Within r2SCAN+rVV10, a shorted FeCAP made of (001)-oriented Pca21 Hf0.5Zr0.5O2 and Mo(110) electrodes (8 cation planes thick, ordered alloy, bcc Mo strained to fit the film, single domain, polarization counted from cubic fluorite, with In in place of all the outermost cations and 1/2 O removed for each outermost cation at its top interface, polarized toward the top interface) (remark: not checked against measurements; an interface reacted) is found to have a Pz(film center)/Pz(bulk) of 110 %.